{"compound": "gas-phase dissociative ionization e⁻ + GaMe2(acac) → GaMe(acac) + CH3⁺ + 2 e⁻", "system": "acac: acetylacetonato", "method": "PBE0-D3(BJ)//ωB97X-D3(BJ)", "remark": "not checked against measurements", "E_th (thermochemical, 0 K) [eV]": 13.26}
{"compound": "one vanadium atom on an unsupported 1H-MoS2 monolayer with two neighbouring columns of sulfur removed", "method": "r²SCAN+rVV10", "remark": "not checked against measurements; a trap on the path costs more to leave; assumes that the spin changes freely; leaving the opening costs more", "penetration barrier through the sheet from the landing site [eV]": 1.38}
{"compound": "uncovered (110) face of molybdenum", "system": "band of the up-and-down vibration of H bonded to three Mo (mixed with the in-plane vibration of H bonded to three Mo; one mode per cell) at the reacting site before the step Cl* + H* → HCl (earlier: HCl dissociates at a bond to H), in-plane cell area of 1.1 nm²", "method": "rev-vdW-DF2", "remark": "such values missed their lab check in r2SCAN+rVV10", "harmonic wavenumber [cm^-1]": 1122}
{"compound": "in-layer sulfur interstitial in freestanding single-layer 2H-WS2 biaxially compressed by 2%", "method": "dielectric-dependent range-separated hybrid r²SCAN", "remark": "the same atoms are lower as another defect; a charge is only barely stable; such values missed their lab check", "(2+/1+) level relative to the valence band maximum [eV]": 0.05, "(2+/1+) level's depth below the conduction band minimum [eV]": 3.07, "(+2/+1) charge transition level relative to the vacuum level [eV]": -6.31}
{"compound": "Si27C18O45H54 supercell representing low-k OSG (SiCOH) with 2 terminal methyls per 3 Si", "system": "reaction Si-O + H2 → Si-H + H-O of one molecule with one Si-O bond, site selected as typical, Si–O distance 1.64 Å, first shell of 3 O and 1 C for the attacked Si and 2 Si for the leaving O, Si–O–Si = 138°", "method": "r²SCAN+rVV10", "remark": "the glass is a bond-switching model", "ΔZPE of the pre-reaction complex (vs. free molecule + bare glass) [eV]": 0.05, "ZPE correction to the TS energy (relative to the gas-phase molecule and the empty glass) [eV]": 0.12, "zero-point energy correction to the reaction energy (relative to the free gas and the empty glass) [eV]": 0.23}
{"compound": "α-cristobalite SiO2(101) with 4.9 single silanols per nm²", "system": "band of the torsion of OH bonded to Si (the lower in wavenumber of 2 such; one mode per cell) at the reacting site after the step O-H* + SiPh(OMe)3 → O-SiPh(OMe)2* + MeOH, 1.6 nm² cell", "method": "rev-vdW-DF2", "remark": "not checked against measurements; the product may have lower forms; less sure, as it couples to atoms that were held", "out-of-plane IR intensity per cell [km/mol]": 34}
{"compound": "gas-phase reaction SbBr3 + NH3 → SbBr2(NH2) + HBr", "method": "transition-state theory on PBE0-D3(BJ)//ωB97M-V", "remark": "not checked against measurements; the saddle lies below the separated products; the barrier from the reactants' complex may be much higher", "log10 of the rate per molecule in s⁻¹ at a co-reactant partial pressure of 100 Pa and 200 °C": -2.6, "log10 of the rate per molecule in s⁻¹ at a co-reactant partial pressure of 100 Pa and 300 °C": -1.6, "log10 of the rate per molecule in s⁻¹ at a co-reactant partial pressure of 100 Pa and 400 °C": -0.9}
{"compound": "reduced-density amorphous InGaZnO4 (ρ = 4.75 g cm⁻³)", "system": "O atom (bonded to 1 In and 1 Ga at 1.77 to 1.98 Å), melt-quench model no. 4, without defects", "method": "HSE06 on r²SCAN geometries", "remark": "such values missed their lab check; a learned potential made the glass", "¹⁷O QCC (C_Q) [MHz]": -6.44}
{"compound": "gaseous SiMe2Br2", "system": "name: dibromodimethylsilane", "method": "ωB97X-D3(BJ)", "silicon–carbon distance (centre to ligand) [Å]": 1.852, "silicon–bromine distance (centre to ligand) [Å]": 2.216, "Br–Si–Br angle [deg]": 108, "minimum Br-Si-C angle [deg]": 108, "maximum Br-Si-C angle [deg]": 109, "C–Si–C angle [deg]": 114}
{"compound": "tetragonal (P42/nmc) HfO2:Sc with Sc at a cation-site fraction of 6.25% and compensating V_O at an O-site fraction of 1.56%", "system": "in-plane cell vectors of the polar phase's (111) plane scaled by +2% biaxial strain, own orientation of lowest energy, one special quasi-random Hf30Sc2O63 cell", "method": "r²SCAN+rVV10", "remark": "the tetragonal cell is distorted, and is tetragonal only on average", "average Born effective charge of Sc [e]": 3.87, "average Born effective charge of Hf [e]": 5.17, "average Born effective charge of O [e]": -2.59}
{"compound": "a-Al2O3/a-InGa3Zn2O8 stack", "system": "model's only O atom bonded to three Al and one Ga in the amorphous Al2O3 in a stack", "method": "PBEsol on HSE06 geometries", "remark": "atoms' shifts narrowly missed their lab check; one small model of the interface; includes this model's interface dipole", "O 1s binding energy shift in the initial-state approximation, relative to the average binding energy in the interior of the amorphous InGa3Zn2O8 [eV]": -0.22}
{"compound": "HI* + Cl* → HCl* + I* on Cu(111)", "method": "r²SCAN+rVV10//rev-vdW-DF2", "remark": "the same calculation in rev-vdW-DF2 missed its lab check; no saddle, as the path falls straight to the products; the top lies below the separated reactants or products", "peak energy of the proposed reaction pathway with respect to the separately adsorbed reactants [eV]": -0.10}